First-principles data

| formula | symmetry | theory | remark | result |
|---|---|---|---|---|
| trigonal Cd3Cl6S8Ti4 | P-3, No. 147 | an independent-particle absorption spectrum (r2SCAN+D4, shifted to HSE06's gap) | - | photon energy at which the absorption coefficient reaches 1 μm⁻¹ 0.85 eV; electronic contribution to the relative permittivity at the independent-particle level 8.25; static birefringence Δn (IPA) 0.849; long-wavelength refractive index (IPA) 2.87; computed absorption onset relative to the band gap 0.10 eV |
| monoclinic Br4Cl2MgZr | C2, No. 5 | r2SCAN+rVV10 with independent particles and G0W0's gap, where absorption reaches 1 per μm | by direct transitions alone, 0.07 eV above the indirect gap | photon energy at which the absorption coefficient reaches 1 μm⁻¹ 5.13 eV |